Sn<sub>2</sub>Pb<sub>3</sub>S<sub>2</sub>Se<sub>3</sub>(11-20) surface [R-3m], film thickness 8.6 Å by HSEsol -> IP 5.04 eV
alpha-lead monoxide, 2D sheet, 2-layer by HSE06@PBE -> IP 5.02 eV
CSi7 [Cm], (010) surface, 3.6 Å film by r2SCAN -> IP 5.23 eV
sylvite (potassium chloride), (110) surface plane, film thickness 15.8 Å by HSE06 -> IP 6.76 eV [lab value: KCl (Fm-3m): ionisation energy = 8.72 eV (photoelectric threshold)]
In3P2Sb [Imm2], (010) surface, 12.9 Å film by HSE06 -> IP 4.96 eV
WSSe [P-3m1], 2D sheet, 3-layer by PBE+D3(BJ) (remark: doubtful) -> IP 5.17 eV
aluminium tantalate(010) surface [Pbcn], film thickness 16.9 Å by PBEsol -> IP 7.08 eV
CdSnO3 [C2/m], (001) surface, 14.1 Å film by LAK -> IP 7.25 eV
BiSn<sub>2</sub>Sb<sub>3</sub>Te<sub>8</sub> [Cm], 2D sheet, 2-layer by rev-vdW-DF2 -> IP 4.91 eV
Mg<sub>2</sub>AsI(11-20) surface [R3m], film thickness 8.8 Å by HSE06 -> IP 5.54 eV
caesium hexafluorobromate(11-20) surface [R-3], film thickness 8.0 Å by HSE06@PBE -> IP 9.23 eV
body-centered tetragonal zinc(II) oxide(100) surface, film thickness 11.0 Å by PBEsol+D3(BJ) -> IP 5.83 eV [lab value: ZnO (P63mc): ionisation energy = 7.92 eV]